* the aqueous cleavage of the Si-N bond of SiF3-NHSiH3 (a cluster model of silicon nitride) by H3PO4, 1 further explicit water, etchant at 1 mol/L, associative path: PBE0-D3(BJ)/SMD//B3LYP-D4 (remark: this method missed its lab check; ωB97M-V's Si-N barriers are far below those from measured etch rates) ΔG‡ at 25 °C (maximum rise in G from the reactants or any prior minimum) 48.2 kJ/mol, log10(k_Eyring/s⁻¹) per bond at 25 °C with 1 mol/L etchant 4.3